DFT results

## cubic double perovskite Sr2WCdO6 (Fm-3m)
r2SCAN+D3(BJ) results
ΔH_f: -2.60 eV atom⁻¹